Simulation summary

We ran transition-state theory on PBEsol with r2SCAN+rVV10's prefactor on one Au adatom on the Cu(110) surface biaxially compressed by 3% (remark: not checked against measurements) and found that its hop frequency per pathway in the second easiest direction at 25 °C is 1.5e-05 s⁻¹, its hop frequency per pathway in the second easiest direction at 100 °C is 0.044 s⁻¹, its hop frequency per pathway in the second easiest direction at 250 °C is 370 s⁻¹ and its hop frequency per pathway in the second easiest direction at 400 °C is 57000 s⁻¹. When a single Cu adatom on bare GaAs(110) is calculated with transition-state theory on HSE06//r2SCAN+rVV10 with r2SCAN+rVV10's prefactor (remark: the same calculation in r2SCAN+rVV10 missed its lab check on barriers; the adatom is metastable, as it's lower once it enters or rearranges the surface; the program warned about an electronic state; the prefactor is assumed, and may be tenfold off), the hop frequency per pathway in the second easiest direction at 25 °C is 3400 s⁻¹, the hop frequency per pathway in the second easiest direction at 100 °C is 200000 s⁻¹, the hop frequency per pathway in the second easiest direction at 250 °C is 2.1e+07 s⁻¹ and the hop frequency per pathway in the second easiest direction at 400 °C is 2.8e+08 s⁻¹.